When Al0.75Sc0.25N (wurtzite), Hf content 6.25% of cation sites, compensating cation vacancies 2.08% of cation sites (0 GPa, one Al32Sc12Hf3N48 quasirandom supercell, spatially uniform +P to −P switching through P6_3/mmc) is calculated with PBEsol (remark: the same calculation in r2SCAN+rVV10 missed its lab check; real films switch at far lower fields), the ideal coercive field from the steepest point of the switching energy profile, forward is 9.1 MV/cm and the intrinsic coercive field for backward switching, from the steepest slope of the energy path is 8.5 MV/cm.
When polar orthorhombic (Pca21) ZrO2 with Sr on 3.12% of the cation sites and compensating vacancies on 1.56% of the O sites (stress-free, one quasi-random Zr31SrO63 cell, uniform polarization reversal through the tetragonal structure) is calculated with r²SCAN+rVV10 (remark: this method missed its lab check; real films switch at far lower fields), the ideal coercive field from the steepest point of the switching energy profile, forward is 8.3 MV/cm and the intrinsic coercive field for backward switching, from the steepest slope of the energy path is 4.5 MV/cm.
When wz-GaN with a cation-site Er concentration of 33.3% (0 GPa, one Ga32Er16N48 quasirandom supercell, spatially uniform +P to −P switching through P6_3/mmc) is calculated with PBEsol (remark: the same calculation in r2SCAN+rVV10 missed its lab check; real films switch at far lower fields), the ideal coercive field from the steepest point of the switching energy profile, forward is 21.0 MV/cm and the intrinsic coercive field for backward switching, from the steepest slope of the energy path is 21.2 MV/cm.
We ran PBEsol on wurtzite-type AlN doped with magnesium on 2.08% of the cation sites and oxygen on 2.08% of the anion sites (0 GPa, one Al47MgN47O quasirandom supercell, spatially uniform +P to −P switching through P6_3/mmc) (remark: the same calculation in r2SCAN+rVV10 missed its lab check; real films switch at far lower fields) and found that its ideal coercive field from the steepest point of the switching energy profile, forward is 26.7 MV/cm and its intrinsic coercive field for backward switching, from the steepest slope of the energy path is 26.7 MV/cm.
When polar orthorhombic (Pca21) HfO2 with Sc on 6.25% of the cation sites and Ta on 6.25% of the cation sites (stress-free, one quasi-random Hf28Sc2Ta2O64 cell, uniform polarization reversal with oxygen crossing the cation planes, through Pbcm) is calculated with r2SCAN (remark: the same calculation in r2SCAN+rVV10 missed its lab check; real films switch at far lower fields), the ideal coercive field from the steepest point of the switching energy profile, forward is 18.4 MV/cm and the intrinsic coercive field for backward switching, from the steepest slope of the energy path is 18.2 MV/cm.
When polar o-ZrO2 with 3.12% of the cations replaced by Cd and 1.56% of the O sites left vacant as compensation (unstressed, a single quasi-random Zr31CdO63 supercell, uniform P reversal in which polar and spacer layers trade places) is calculated with LDA (remark: the same calculation in r2SCAN+rVV10 missed its lab check; real films switch at far lower fields), the ideal coercive field from the steepest point of the switching energy profile, forward is 8.8 MV/cm and the intrinsic coercive field for backward switching, from the steepest slope of the energy path is 7.4 MV/cm.
We ran LDA on polar orthorhombic (Pca21) HfO2 with Ca on 6.25% of the cation sites and Mo on 6.25% of the cation sites (zero stress, single Hf28Ca2Mo2O64 SQS, homogeneous polarization switching via the tetragonal phase) (remark: the same calculation in r2SCAN+rVV10 missed its lab check; real films switch at far lower fields) and found that its ideal coercive field from the steepest point of the switching energy profile, forward is 10.8 MV/cm and its intrinsic coercive field for backward switching, from the steepest slope of the energy path is 14.0 MV/cm.
We ran r2SCAN on polar orthorhombic (Pca21) HfO2 with Zr on 75% of the cation sites, with the dopants filling adjacent cation planes in turn, normal to the polar phase's b axis (stress-free, Zr24Hf8O64 cell, uniform polarization reversal with oxygen crossing the cation planes, through Pbcm) (remark: the same calculation in r2SCAN+rVV10 missed its lab check; real films switch at far lower fields) and found that its ideal coercive field from the steepest point of the switching energy profile, forward is 15.6 MV/cm and its intrinsic coercive field for backward switching, from the steepest slope of the energy path is 15.6 MV/cm.
When w-GaN (stress-free, uniform polarization reversal through the layered hexagonal structure) is calculated with r2SCAN (remark: the same calculation in r2SCAN+rVV10 missed its lab check; real films switch at far lower fields), the ideal coercive field from the steepest point of the switching energy profile, forward is 38.7 MV/cm and the intrinsic coercive field for backward switching, from the steepest slope of the energy path is 38.7 MV/cm.
When Pca2₁ HfO2 with 12.5% Y on cation sites and 6.25% F on anion sites (zero stress, one Hf28Y4O60F4 SQS supercell, coherent switching, oxygen moving across the cation planes, Pbcm pathway) is calculated with PBEsol (remark: the same calculation in r2SCAN+rVV10 missed its lab check; real films switch at far lower fields), the ideal coercive field from the steepest point of the switching energy profile, forward is 19.2 MV/cm and the intrinsic coercive field for backward switching, from the steepest slope of the energy path is 18.0 MV/cm.
We ran PBEsol on wurtzite AlN co-doped with Ca (4.17% of cation sites) and Hf (4.17% of cation sites) (0 GPa, one Al44Ca2Hf2N48 quasirandom supercell, spatially uniform +P to −P switching through P6_3/mmc) (remark: the same calculation in r2SCAN+rVV10 missed its lab check; real films switch at far lower fields) and found that its ideal coercive field from the steepest point of the switching energy profile, forward is 23.0 MV/cm and its intrinsic coercive field for backward switching, from the steepest slope of the energy path is 22.8 MV/cm.
When polar o-ZrO2 with 6.25% of the cations replaced by Yb and 1.56% of the O sites left vacant as compensation (zero stress, one Zr30Yb2O63 SQS supercell, coherent switching, oxygen moving across the cation planes, Pbcm pathway) is calculated with LDA (remark: the same calculation in r2SCAN+rVV10 missed its lab check; real films switch at far lower fields), the ideal coercive field from the steepest point of the switching energy profile, forward is 16.2 MV/cm and the intrinsic coercive field for backward switching, from the steepest slope of the energy path is 14.8 MV/cm.
When polar orthorhombic (Pca21) ZrO2 with Al on 6.25% of the cation sites and compensating vacancies on 1.56% of the O sites ((001) film at 0% biaxial strain, one quasi-random Zr30Al2O63 cell, uniform polarization reversal with oxygen crossing the cation planes, through Pbcm) is calculated with PBEsol (remark: the same calculation in r2SCAN+rVV10 missed its lab check; real films switch at far lower fields), the ideal coercive field from the steepest point of the switching energy profile, forward is 16.4 MV/cm and the intrinsic coercive field for backward switching, from the steepest slope of the energy path is 13.0 MV/cm.
We ran PBEsol on polar orthorhombic (Pca21) HfO2 with Ba on 3.12% of the cation sites and compensating vacancies on 1.56% of the O sites ((001) film at -1% biaxial strain, one quasi-random Hf31BaO63 cell, uniform polarization reversal with the polar and spacer layers swapping roles) (remark: the same calculation in r2SCAN+rVV10 missed its lab check; real films switch at far lower fields) and found that its ideal coercive field from the steepest point of the switching energy profile, forward is 15.3 MV/cm and its intrinsic coercive field for backward switching, from the steepest slope of the energy path is 13.8 MV/cm.
We ran r2SCAN on wz-Al0.67Sc0.33N with a cation-site B concentration of 8.33% ((0001) layer under equibiaxial strain of -1%, one Al28Sc16B4N48 special quasi-random cell, domain-wall-free polarity inversion through the h-BN-like layered structure) (remark: the same calculation in r2SCAN+rVV10 missed its lab check; real films switch at far lower fields) and found that its ideal coercive field from the steepest point of the switching energy profile, forward is 22.9 MV/cm and its intrinsic coercive field for backward switching, from the steepest slope of the energy path is 39.7 MV/cm.
When polar orthorhombic (Pca21) HfO2 with Al on 6.25% of the cation sites and Nb on 6.25% of the cation sites (unstressed, a single quasi-random Hf28Al2Nb2O64 supercell, uniform P reversal in which polar and spacer layers trade places) is calculated with r²SCAN+rVV10 (remark: this method missed its lab check; real films switch at far lower fields), the ideal coercive field from the steepest point of the switching energy profile, forward is 10.8 MV/cm and the intrinsic coercive field for backward switching, from the steepest slope of the energy path is 10.7 MV/cm.
We ran r²SCAN+rVV10 on polar orthorhombic (Pca21) ZrO2 with Y on 3.12% of the cation sites and Ta on 3.12% of the cation sites (zero stress, single Zr30YTaO64 SQS, homogeneous polarization switching via the tetragonal phase) (remark: this method missed its lab check; real films switch at far lower fields) and found that its ideal coercive field from the steepest point of the switching energy profile, forward is 10.4 MV/cm and its intrinsic coercive field for backward switching, from the steepest slope of the energy path is 10.5 MV/cm.
When polar orthorhombic (Pca21) HfO2 with Sn on 18.8% of the cation sites (zero stress, single Hf26Sn6O64 SQS, homogeneous polarization switching via the tetragonal phase) is calculated with r²SCAN+rVV10 (remark: this method missed its lab check; the tetragonal structure is distorted; real films switch at far lower fields), the ideal coercive field from the steepest point of the switching energy profile, forward is 19.7 MV/cm and the intrinsic coercive field for backward switching, from the steepest slope of the energy path is 17.2 MV/cm.
When polar o-ZrO2 with 6.25% of the cations replaced by Gd and 1.56% of the O sites left vacant as compensation (uniform switching with polar-spacer interchange, (001) film, ε_biax = 0%, one quasirandom Zr30Gd2O63 cell) is calculated with PBEsol (remark: the same calculation in r2SCAN+rVV10 missed its lab check; real films switch at far lower fields), the ideal coercive field from the steepest point of the switching energy profile, forward is 5.4 MV/cm and the intrinsic coercive field for backward switching, from the steepest slope of the energy path is 5.4 MV/cm.
We ran r²SCAN+rVV10 on La,Gd-codoped polar orthorhombic (Pca2_1) HfO2 with La on 3.12% and Gd on 3.12% of the cation sites and compensating vacancies on 1.56% of the O sites (zero stress, one Hf30LaGdO63 SQS supercell, coherent switching, oxygen moving across the cation planes, Pbcm pathway) (remark: this method missed its lab check; real films switch at far lower fields) and found that its ideal coercive field from the steepest point of the switching energy profile, forward is 17.8 MV/cm and its intrinsic coercive field for backward switching, from the steepest slope of the energy path is 18.0 MV/cm.
When polar o-Hf0.5Zr0.5O2 with 3.12% of the cations replaced by Ca and 1.56% of the O sites left vacant as compensation (zero stress, one Zr16Hf15CaO63 SQS supercell, coherent switching, oxygen moving across the cation planes, Pbcm pathway) is calculated with PBEsol (remark: the same calculation in r2SCAN+rVV10 missed its lab check; real films switch at far lower fields), the ideal coercive field from the steepest point of the switching energy profile, forward is 17.0 MV/cm and the intrinsic coercive field for backward switching, from the steepest slope of the energy path is 17.1 MV/cm.
When wurtzite AlN with Mg on 4.17% of the cation sites and Ti on 4.17% of the cation sites (stress-free, one quasi-random Al44Mg2Ti2N48 cell, uniform polarization reversal through the layered hexagonal structure) is calculated with r2SCAN (remark: the same calculation in r2SCAN+rVV10 missed its lab check; real films switch at far lower fields), the ideal coercive field from the steepest point of the switching energy profile, forward is 28.1 MV/cm and the intrinsic coercive field for backward switching, from the steepest slope of the energy path is 27.8 MV/cm.
We ran LDA on wurtzite GaN doped with 41.7% Sc on the cation sites, with the dopants aligned in continuous columns along the c axis (stress-free conditions, Ga28Sc20N48 computational cell, concerted polarization reversal of the whole cell via the layered hexagonal geometry) (remark: the same calculation in r2SCAN+rVV10 missed its lab check; real films switch at far lower fields) and found that its ideal coercive field from the steepest point of the switching energy profile, forward is 14.9 MV/cm and its intrinsic coercive field for backward switching, from the steepest slope of the energy path is 14.9 MV/cm.
We ran PBEsol on polar orthorhombic (Pca21) HfO2 with Al on 12.5% of the cation sites and Nb on 12.5% of the cation sites (stress-free, one quasi-random Hf24Al4Nb4O64 cell, uniform polarization reversal with the polar and spacer layers swapping roles) (remark: the same calculation in r2SCAN+rVV10 missed its lab check; real films switch at far lower fields) and found that its ideal coercive field from the steepest point of the switching energy profile, forward is 9.3 MV/cm and its intrinsic coercive field for backward switching, from the steepest slope of the energy path is 7.1 MV/cm.
We ran PBEsol on polar orthorhombic (Pca21) HfO2 with Nb on 3.12% of the cation sites and N on 1.56% of the anion sites (stress-free, one quasi-random Hf31NbO63N cell, uniform polarization reversal with oxygen crossing the cation planes, through Pbcm) (remark: the same calculation in r2SCAN+rVV10 missed its lab check; real films switch at far lower fields) and found that its ideal coercive field from the steepest point of the switching energy profile, forward is 20.4 MV/cm and its intrinsic coercive field for backward switching, from the steepest slope of the energy path is 20.4 MV/cm.
We ran PBEsol on polar orthorhombic (Pca21) ZrO2 with Y on 12.5% of the cation sites and Ta on 12.5% of the cation sites (zero stress, single Zr24Y4Ta4O64 SQS, homogeneous polarization switching via the tetragonal phase) (remark: the same calculation in r2SCAN+rVV10 missed its lab check; real films switch at far lower fields) and found that its ideal coercive field from the steepest point of the switching energy profile, forward is 8.9 MV/cm and its intrinsic coercive field for backward switching, from the steepest slope of the energy path is 9.9 MV/cm.
When polar o-ZrO2 with 3.12% of the cations replaced by Mg and 1.56% of the O sites left vacant as compensation (uniform switching with polar-spacer interchange, (111) film, ε_biax = -3%, one quasirandom Zr31MgO63 cell) is calculated with r²SCAN+rVV10 (remark: this method missed its lab check; real films switch at far lower fields), the ideal coercive field from the steepest point of the switching energy profile, forward is 10.5 MV/cm and the intrinsic coercive field for backward switching, from the steepest slope of the energy path is 7.1 MV/cm.
When polar orthorhombic ZrO2 doped with 6.25% Y (cation-site basis) with both compensating (1.56%) and uncompensated (1.56%) vacancies on the O sites (zero stress, one Zr30Y2O62 SQS supercell, coherent switching, oxygen moving across the cation planes, Pbcm pathway) is calculated with LDA (remark: the same calculation in r2SCAN+rVV10 missed its lab check; real films switch at far lower fields), the ideal coercive field from the steepest point of the switching energy profile, forward is 14.3 MV/cm and the intrinsic coercive field for backward switching, from the steepest slope of the energy path is 13.4 MV/cm.
We ran PBEsol on polar o-ZrO2 with 3.12% of the cations replaced by Zn and 1.56% of the O sites left vacant as compensation (zero stress, single Zr31ZnO63 SQS, homogeneous polarization switching via the tetragonal phase) (remark: the same calculation in r2SCAN+rVV10 missed its lab check; real films switch at far lower fields) and found that its ideal coercive field from the steepest point of the switching energy profile, forward is 8.2 MV/cm and its intrinsic coercive field for backward switching, from the steepest slope of the energy path is 6.7 MV/cm.
We ran r²SCAN+rVV10 on substoichiometric polar Pca2_1 ZrO2 with uncompensated oxygen vacancies occupying 1.56% of the O sublattice (polarization flipped uniformly in a stress-free Zr32O63 cell, polar layers and nonpolar spacers trading roles) (remark: this method missed its lab check; real films switch at far lower fields) and found that its ideal coercive field from the steepest point of the switching energy profile, forward is 10.7 MV/cm and its intrinsic coercive field for backward switching, from the steepest slope of the energy path is 8.7 MV/cm.
When ZrO2:Ge (polar orthorhombic, Pca2_1) with Ge on 3.12% of cation sites and 1.56% of O sites vacant, the vacancies uncompensated (zero stress, one Zr31GeO63 SQS supercell, coherent switching, oxygen moving across the cation planes, Pbcm pathway) is calculated with LDA (remark: the same calculation in r2SCAN+rVV10 missed its lab check; real films switch at far lower fields), the ideal coercive field from the steepest point of the switching energy profile, forward is 13.4 MV/cm and the intrinsic coercive field for backward switching, from the steepest slope of the energy path is 13.4 MV/cm.
When wurtzite Al0.83Sc0.17N with La on 2.08% of the cation sites (stress-free, one quasi-random Al39Sc8LaN48 cell, uniform polarization reversal through the layered hexagonal structure) is calculated with PBEsol (remark: the same calculation in r2SCAN+rVV10 missed its lab check; real films switch at far lower fields), the ideal coercive field from the steepest point of the switching energy profile, forward is 17.8 MV/cm and the intrinsic coercive field for backward switching, from the steepest slope of the energy path is 18.2 MV/cm.